formula & space group & case & functional & remark & result \\
\hline
bare TiN(100) surface & - & surface Ti atom (bonded to 5 N, and to F of the adsorbate; level with the adsorbate-free surface's top heavy atom; one of 4 alike) beside the adsorbed product of the step MoF6 → MoF5* + F*, adsorbed at a surface density of 0.86 × 10¹⁴ per cm² & PBEsol ΔSCF on r²SCAN+rVV10 geometries & its lab check passed, but had no case like this; the program warned about the relaxation's electronic state; may be in another magnetic state; the product may have lower forms; may include a change of magnetic state & XPS chemical shift of Ti 2p3/2 from the substrate component -0.10 eV \\
addition reaction MoOF$_{4}$ + N$_{2}$H$_{4}$ → Mo(NH$_{2}$NH)(OH)F$_{4}$ in the gas phase & - & - & r²SCAN-D4//ωB97X-D3(BJ) & not checked against measurements & enthalpy of activation at 298 K (singlet pathway, from separated reactants) 31.2 kJ/mol \\
the gas-phase reaction In(iBu)Cl2 → InHCl2 + Me2C=CH2 & - & - & ωB97M(2)//PBE0-D3(BJ) & not checked against measurements & 298 K reaction enthalpy 105.5 kJ/mol \\
reaction NiCp(NO)(g) + Si2H6(g) → NiSi2(s) + 2 C2H2(g) + CO(g) + 2 H2(g) + NH3(g) & - & - & ωB97M(2) with measured sublimation enthalpies and rev-vdW-DF2's formation energy of the solid & the same calculation in ωB97M-V missed its lab check & reaction enthalpy at 298 K 0.53 eV \\
Si(111), with one CH3 on each top Si atom & - & etch step (*Si)3Si(CH3) + H2O(g) → (*Si)3Si(OH) + CH4(g) (H2O replacing CH3), 1.15 nm² slab cell & rev-vdW-DF2//r²SCAN+rVV10 & not checked against measurements & ΔE$_{ads}$ before reaction (negative if bound) -0.10 eV; energy of the separated products relative to the separated reactants -0.90 eV; ΔE from separated reactants to adsorbed products, prior to desorption -1.01 eV; ΔE$_{des}$ of the gaseous product 0.12 eV \\
gas-phase reaction P(NEt2)3 + H2O → P(NEt2)2(OH) + HNEt2 & - & - & ωB97M(2)//PBE0-D3(BJ) & not checked against measurements & 298 K reaction enthalpy -23.4 kJ/mol \\
alpha-Al2O3 & R-3c & C on O's site next to Ge on Al's site, charge -1, atom: C with 1 Ge at 1.78 Å and 3 Al at 1.86 to 1.93 Å, part of the defect & r²SCAN ΔSCF & such values missed their lab check & initial-state C 1s binding-energy shift with respect to the C_Al defect with charge +1 -11.70 eV \\
reaction Ta(HN(CH3)2)(N(CH3)2)3(NH)* → Ta(N(CH3)2)3(NH)* + HN(CH3)2* on N-terminated ε-TaN(10-11) & - & - & rev-vdW-DF2 & this method missed its lab check & activation energy from the adsorbed reactant 0.35 eV \\
the reaction SiClOH* → OH* + SiCl* on Si-terminated tetragonal MoSi2(112) & - & - & RPBE//rev-vdW-DF2 & not checked against measurements; the surface itself rearranges & reaction energy for separately adsorbed reactants and products -0.25 eV \\
H⁺ fragment ion production via e⁻ + ZnHCl → ZnCl + H⁺ + 2e⁻ in the gas phase & - & - & B2GP-PLYP-D3(BJ)//ωB97X-D3(BJ) & not checked against measurements & thermodynamic threshold (T = 0 K) 16.86 eV \\
isolated W adatom on W(110) with 0.25 ML of Sn substituted into the surface layer & - & - & r²SCAN+rVV10 & this method missed its lab check on metal adatoms; the added element's arrangement is assumed & energy change on adsorbing an isolated atom on the surface (negative if bound) -5.858 eV \\
Mo$_{3}$Si (trimolybdenum silicide) & Pm-3n & point defect $\mathrm{Pt_{Mo}}$ & DFT-r2SCAN & - & point-defect relaxation volume from a 216-site supercell calculation 1.3 Å3; minimum interatomic distance between the defect atom and Mo 2.53 Å; net atomic charge of the Pt defect atom from Bader analysis -1.13 e \\
lone Zr atom on a substrate-free pristine 1T-HfS$_{2}$ single layer & - & saddle-point geometry for through-sheet diffusion & r²SCAN+rVV10 & - & perpendicular distance from the mid-plane of the sheet 0.66 Å; net Bader charge of Zr 1.66 e; nearest-neighbour Zr–S distance 2.48 Å; nearest-neighbour Zr–Hf distance 2.75 Å; deformation energy, E$_{def}$, of the 2D sheet 5.29 eV \\
the aqueous cleavage of the Ga-O bond of Ga(OH)F(H2O)-OGa(OH)2(H2O) (a cluster model of Ga2O3) by F⁻ & - & 3 further explicit waters, etchant at 1 mol/L, a path on which the metal first binds the new group & LC-ωPBE-D3(BJ)/SMD//B3LYP-D4 & this method missed its lab check; the change with temperature is unreliable; the metal has fewer neighbors than in many solids, so may react far more easily than its film; the metal may hold too few waters; ωB97M-V's barriers on metals are below measured ones; forms with a further bridge, which can be much lower, were left out & log10(k$_{Eyring}$/s⁻¹) per bond at 80 °C with 1 mol/L etchant 8.5 \\
amorphous 4:2:3 indium-gallium-zinc oxide & - & Zn atom (bonded to 4 O; 3.69 Å from the defect) at an O vacancy holding one H (charge +1; as H on metal; the missing O was bonded to 1 In, 1 Ga and 2 Zn; nearest metals Zn at 1.8 Å, Zn at 2.1 Å, In at 2.5 Å, Ga at 2.9 Å and Zn at 3.4 Å) & DFT-r2SCAN & such values missed their lab check; a learned potential made the glass & nuclear quadrupole coupling constant C_Q of ⁶⁷Zn 25.0 MHz; asymmetry parameter η of the electric field gradient tensor 0.65 \\
β-gallium oxide & C2/m & point defect $\mathrm{N_{i}}$, net magnetization 1 μB (q = +2), 2 μB (q = +1), metastable geometry for q = +2 & DFT-r2SCAN & such values missed their lab check & effective mode energy in charge state +2, one-dimensional +2/+1 configuration coordinate 22 meV; relaxation energy in charge state +1, from the equilibrium geometry of charge state +2 1.47 eV; HR factor, q = +1, starting at the q = +2 geometry 54; effective mode energy in charge state +1, one-dimensional +2/+1 configuration coordinate 23 meV; photoluminescence linewidth at 0 K for recombination of a conduction-band electron with the defect in charge state +2 0.47 eV \\
quartz (silica) & P3$_{2}$21 & migration of the Ga interstitial, path: the lowest for long-range travel along one line, charge +3 & DFT-r2SCAN & a rival form or path lies close; not checked against measurements & lowest eigenvalue of the saddle-point elastic dipole tensor relative to the orientation-averaged ground state (positive for lattice expansion) -4.2 eV; intermediate principal value of the saddle-point elastic dipole tensor relative to the orientation-averaged ground state (positive = expansive) -2.3 eV; ΔP$_{max}$, largest principal elastic dipole of the transition state after subtracting the orientation-averaged ground-state dipole (positive for dilatation of the crystal) 3.2 eV \\
aqueous oxidation of the Si-Si bond of SiH(OH)-Si on an edge of a ten-atom cage cut from silicon and capped with H, as on a (100) face (a cluster model of silicon) by peracetic acid & - & extra explicit H2O: 3, etchant: 1 mol/L, reaction type: multistep oxidation & PBE0-D3(BJ)/SMD//B3LYP-D4 & this method missed its lab check; a lower path may exist & maximum Gibbs energy rise from the reactants or any minimum to a later transition state at 25 °C 73.7 kJ/mol; log10(k$_{Eyring}$/s⁻¹) per bond at 25 °C with 1 mol/L etchant -0.1 \\
Y–W pair (neutral atoms, isolated) & - & lowest state found, impact parameter b = 0, vs. E$_{cm}$ & scalar-relativistic MP2 & not checked against measurements; lacks spin-orbit coupling, which matters here & closest-approach distance at 100 eV 1.164 Å \\
a single Ru adatom on Mo(110) with In in a quarter of its top layer & - & - & DFT-PBEsol & not checked against measurements; the added element's arrangement is assumed & lowest hopping diffusion barrier 1.569 eV; activation energy for adatom exchange with a surface atom 1.913 eV \\
ZnO & P63mc & Te on O's site at the I1 stacking fault on (0001), charge 0 & PBEsol on r²SCAN geometries & not checked against measurements & segregation energy at the site closest to the fault plane (negative = bound) -0.058 eV; ΔE$_{seg}$ (most favorable site near the fault, negative = segregation favored) -0.089 eV \\
amorphous 2:2:1 indium-gallium-zinc oxide & - & Ga atom (bonded to 4 O; 3.33 Å from the defect) at interstitial H (charge -1; as H on metal; nearest metals In at 1.8 Å, Ga at 2.7 Å, In at 2.9 Å, Ga at 3.3 Å and Ga at 3.7 Å) & LAK on r²SCAN geometries & such values missed their lab check; a learned potential made the glass; usually not the lowest form at this charge; includes a lasting rearrangement of the glass & ⁷¹Ga quadrupolar coupling constant C_Q 13.4 MHz \\
amorphous Ta2O5 with 4.7 OH per nm² & - & reaction [C2H3O2]H* + HfCl4 → [C2H3O2]HfCl3* + HCl at a full inhibitor layer of acetic acid (bound by AcOH + OH* → C2H3O2* + H2O; 3.9 per nm²), 1.27 nm² cell & r²SCAN+rVV10 & an unconfirmed saddle; one patch of a glass that a learned potential made; the slab has a lower form & reacting H···Cl separation at the transition state 1.46 Å; reacting Hf···O separation at the transition state 2.25 Å; reacting O···H separation at the transition state 1.36 Å; reacting Hf···Cl separation at the transition state 2.68 Å \\
hydrogen-covered Si(001)-(2×1) surface, apart from the reaction site, with one germanium atom directly underneath that site & - & reaction SiH2Cl2(g) → SiH2Cl* + Cl* (dissociative adsorption) at the two atoms of one dimer (bare Si and bare Si), in-plane supercell area 2.36 nm² & transition-state theory on RPBE//r²SCAN+rVV10 & r2SCAN+rVV10 missed its lab check on barriers & common logarithm of the barrier-crossing frequency per free site, in s⁻¹, from the gas at 1 Torr and 400 °C -0.9; common logarithm of the barrier-crossing frequency per free site, in s⁻¹, from the gas at 1 Torr and 600 °C -0.3; common logarithm of the barrier-crossing frequency per free site, in s⁻¹, from the gas at 1 Torr and 800 °C 0.0; common logarithm of the barrier-crossing frequency per free site, in s⁻¹, from the gas at 1 Torr and 1000 °C 0.3 \\